Computed values

Sc4Co in I4/m
functional: r2SCAN
lattice constant a: 8.052 angstrom
c-axis length: 3.223 angstrom
ρ: 3.795 g/cm³
average nearest-neighbor distance: 2.693 angstrom
smallest first-neighbour distance of cobalt: 2.693 angstrom
first-shell Co bond distance (max.): 2.693 angstrom

Ca2SrHf2O7 in I4/mmm, No. 139
functional: r2SCAN
lattice constant a: 4.091 angstrom
c-axis length: 20.17 angstrom
ρ: 6.265 g/cm³
average nearest-neighbor distance: 2.138 angstrom

Co2NiGe2 in R3m, -0.8% uniaxial strain along [11-20]
functional: r2SCAN
lattice constant a: 3.886 angstrom
c-axis length: 13.56 angstrom
ρ: 9.099 g/cm³
average nearest-neighbor distance: 2.345 angstrom
smallest first-neighbour distance of nickel: 2.349 angstrom
first-shell Ni bond distance (max.): 3.006 angstrom

MgNi2AuN in P4/mmm, No. 123
functional: r2SCAN
lattice constant a: 3.810 angstrom
c-axis length: 4.137 angstrom
ρ: 9.751 g/cm³
average nearest-neighbor distance: 2.096 angstrom

In2AlP2As in P3m1, No. 156, -1.5% isotropic strain within the (0001) plane
functional: r2SCAN
lattice constant a: 4.060 angstrom
c-axis length: 10.17 angstrom
ρ: 4.500 g/cm³
average nearest-neighbor distance: 2.457 angstrom
smallest first-neighbour distance of indium: 2.519 angstrom
first-shell In bond distance (max.): 2.640 angstrom

Pt3PdSi2 in C222, No. 21
functional: PBEsol
lattice constant a: 5.572 angstrom
b-axis lattice constant: 5.891 angstrom
c-axis length: 5.565 angstrom
ρ: 13.60 g/cm³
average nearest-neighbor distance: 2.458 angstrom

HfMoS3Te in P3m1
functional: r2SCAN+D3(BJ)
lattice constant a: 3.367 angstrom
c-axis length: 13.00 angstrom
ρ: 6.482 g/cm³
average nearest-neighbor distance: 2.533 angstrom
smallest first-neighbour distance of sulfur: 2.451 angstrom
first-shell S bond distance (max.): 2.467 angstrom

ZnS in P3m1, +1% biaxial strain in the (11-20) plane
functional: r2SCAN
lattice constant a: 3.832 angstrom
c-axis length: 31.44 angstrom
ρ: 4.083 g/cm³
average nearest-neighbor distance: 2.340 angstrom
smallest first-neighbour distance of sulfur: 2.339 angstrom
first-shell S bond distance (max.): 2.351 angstrom
observed: unstrained ZnS (wurtzite, P63mc): density = 4.1 g/cm³ (synthetic)

SrCaNI in P6_3mc, No. 186
functional: r2SCAN
lattice constant a: 3.912 angstrom
c-axis length: 15.05 angstrom
ρ: 4.472 g/cm³
average nearest-neighbor distance: 2.756 angstrom

Li2TlPO4 in I-42m, No. 121
functional: HSE06
lattice constant a: 5.270 angstrom
c-axis length: 7.279 angstrom
ρ: 5.145 g/cm³
average nearest-neighbor distance: 1.839 angstrom
smallest first-neighbour distance of oxygen: 1.549 angstrom
first-shell O bond distance (max.): 1.549 angstrom

TaCo2Al in P4/mmm, No. 123
functional: r2SCAN
lattice constant a: 2.781 angstrom
c-axis length: 6.504 angstrom
ρ: 10.76 g/cm³
average nearest-neighbor distance: 2.503 angstrom

Ga7AlSe8 in P3m1
functional: r2SCAN+D3(BJ)
lattice constant a: 3.752 angstrom
c-axis length: 32.27 angstrom
ρ: 4.841 g/cm³
average nearest-neighbor distance: 2.445 angstrom